When an N vacancy (0.3 Å outside the electrode's outer plane; nearest its centre are O at 1.1 Å, Ta at 2.0 Å and Ta at 2.1 Å) in a stack of TaN(001)/a-HfO2/TaN(001) stack with 4.8 extra O atoms per nm² is calculated with PBEsol on r2SCAN geometries (remark: atoms' shifts narrowly missed their lab check; one small model of the interface; the stack has a lower, rebuilt form; includes a wider rearrangement of the stack; atoms move off their sites), the initial-state Hf 4f binding energy shift due to the defect, for a single atom 2.7 Å from the defect centre is 0.02 eV, the initial-state O 1s binding energy shift due to the defect, for a single atom 2.8 Å from the defect centre is 0.17 eV, the initial-state O 1s binding energy shift due to the defect, for a single atom 2.9 Å from the defect centre is -0.19 eV, the initial-state O 1s binding energy shift due to the defect, for a single atom 3.0 Å from the defect centre is 0.11 eV, the initial-state ΔBE(N 1s) due to the defect (single atom, lower ΔBE of 2 site types 3.1 Å from defect center) is -0.23 eV and the defect-induced initial-state N 1s binding-energy shift for one atom 3.1 Å from the defect center (higher-valued of 2 site types at that distance) is 0.18 eV.